Formula & System & Theory & Transition level above valence band (0/-1) [eV] & expt. \\
\hline
wurtzite ZnO & N at the O position & r2SCAN & 0.65 & ZnO (wurtzite, P63mc): defect level above the valence band = 209 meV (for N, acceptor, bulk ZnO, DAP photoluminescence) \\